DFT results

formula & symmetry & case & method & result \\
\hline
V2Ru3Ir3 & R-3m & shear strain of +5.4% between the [0001] and [11-20] directions & PBEsol+SOC & computed band gap 0.00 eV \\
FeCoNi4Zn2C2 & I4/mmm & - & PET-OMat-S (machine-learned potential) & elastic constant C44 74.92 GPa; Poisson's ratio (Hill average) 0.319; longitudinal speed of sound in a polycrystal 6.325 km/s; transverse speed of sound in a polycrystal 3.261 km/s; elastic Debye temperature 495.8 K \\